First-principles data

| Crystal | Symmetry | Case | Method | Result |
|---|---|---|---|---|
| dihafnium silicide | No. 140 | - | HSE12+SOC | density of electronic states g(E) within roughly 0.4 eV on either side of the Fermi level 0.271 states/eV per atom |
| Ta3Nb2TiC6 | No. 2 | neutral titanium on the tantalum site (Ti_{Ta}) (site 2 of 2), 24-atom supercell | HSE12+SOC | density of electronic states g(E) within roughly 0.4 eV on either side of the Fermi level 0.263 states/eV per atom |
| A15 Nb3Pt | Pm-3n | Ni substituting for Pt, 1 in 8 | DFT (r2SCAN) | density of electronic states g(E) within roughly 0.4 eV on either side of the Fermi level 1.049 states/eV per atom |
| Ca3CrN3 | No. 63 | - | DFT-LDA | density of electronic states g(E) within roughly 0.4 eV on either side of the Fermi level 0.438 states/eV per atom; spin polarization ratio near the Fermi energy 23.00 %; maximum local spin moment 0.637 μB |
| HfTa4Si3 | No. 140 | - | r²SCAN+SOC | density of electronic states g(E) within roughly 0.4 eV on either side of the Fermi level 0.525 states/eV per atom |
| Ti3NbC2N2 | No. 6 | substitutional tantalum impurity at the niobium site (Ta_{Nb}) (next to 4 C and 2 N), 1-in-4 replacement | r²SCAN+SOC | density of electronic states g(E) within roughly 0.4 eV on either side of the Fermi level 0.346 states/eV per atom |
| Mg2AuAl | No. 69 | - | DFT-LDA | density of electronic states g(E) within roughly 0.4 eV on either side of the Fermi level 0.350 states/eV per atom |
| La2TiRh4Si3 | No. 21 | substitutional germanium impurity at the silicon site (Ge_{Si}) (5-fold site), 1-in-9 replacement | vdW-DF2 | density of electronic states g(E) within roughly 0.4 eV on either side of the Fermi level 0.719 states/eV per atom |
| ScPd5As | No. 123 | - | DFT (PBEsol) | density of electronic states g(E) within roughly 0.4 eV on either side of the Fermi level 0.240 states/eV per atom |
| Ag5Pd3Al | Imm2 | - | MGGAC | density of electronic states g(E) within roughly 0.4 eV on either side of the Fermi level 0.279 states/eV per atom |
| Ta4Mo5 | I4/mmm | - | OFR2 | density of electronic states g(E) within roughly 0.4 eV on either side of the Fermi level 0.691 states/eV per atom |
| VW3N4 | Pmm2 | neutral N vacancy (next to 2 V and 4 W), 32-atom cell | AM05 | density of electronic states g(E) within roughly 0.4 eV on either side of the Fermi level 0.436 states/eV per atom |
| FePt3 | P4/mmm | Al substituting for Pt (site 2 of 2), 1 in 24 | DFT (PBEsol) | density of electronic states g(E) within roughly 0.4 eV on either side of the Fermi level 0.879 states/eV per atom; total magnetic moment per cell 0.093 μB; maximum local spin moment 3.291 μB |
| SnGe4 | No. 12 | substitutional indium impurity at the tin site (In_{Sn}), 1-in-6 replacement | DFT-LDA | density of electronic states g(E) within roughly 0.4 eV on either side of the Fermi level 0.133 states/eV per atom |
| C16 Al2Cu | - | substitutional vanadium impurity at the copper site, doped with 12.5% vanadium | DFT (PBEsol) | density of electronic states g(E) within roughly 0.4 eV on either side of the Fermi level 0.418 states/eV per atom |
| Ba5In2Sn | Fmmm | - | optPBE-vdW | density of electronic states g(E) within roughly 0.4 eV on either side of the Fermi level 1.123 states/eV per atom |
| Ti3C2As | No. 194 | - | hybrid DFT (HSE06) | density of electronic states g(E) within roughly 0.4 eV on either side of the Fermi level 0.358 states/eV per atom |
| Pd5Te | No. 12 | - | r²SCAN+rVV10 | density of electronic states g(E) within roughly 0.4 eV on either side of the Fermi level 0.573 states/eV per atom |
| HfZrV4 | No. 216 | substitutional titanium impurity at the hafnium site (Ti_{Hf}), 1-in-4 replacement | DFT (r2SCAN) | density of electronic states g(E) within roughly 0.4 eV on either side of the Fermi level 1.964 states/eV per atom |
| SrPd3Au2 | P6/mmm | neutral Pd interstitial, 36-atom cell | mBEEF | density of electronic states g(E) within roughly 0.4 eV on either side of the Fermi level 0.591 states/eV per atom |
| HfTaS2Se2 | No. 8 | - | r²SCAN+D3(BJ) | density of electronic states g(E) within roughly 0.4 eV on either side of the Fermi level 0.325 states/eV per atom |
| D03 triiron aluminide | - | substitutional platinum impurity at the iron site (Pt_{Fe}) (next to 4 Al and 4 Fe), doped with 16.7% platinum | revTPSS | density of electronic states g(E) within roughly 0.4 eV on either side of the Fermi level 0.657 states/eV per atom; spin polarization ratio near the Fermi energy -31.05 %; total magnetic moment per cell 10.91 μB; maximum local spin moment 2.555 μB |
| La2NTe | Cccm | neutral Te vacancy, 32-atom cell | r²SCAN+D3(BJ)-ATM | density of electronic states g(E) within roughly 0.4 eV on either side of the Fermi level 0.564 states/eV per atom |
| Pt3Au | No. 47 | neutral missing platinum atom (V_{Pt}) (next to 4 Au and 8 Pt), 32-atom supercell | r²SCAN+SOC | density of electronic states g(E) within roughly 0.4 eV on either side of the Fermi level 1.095 states/eV per atom |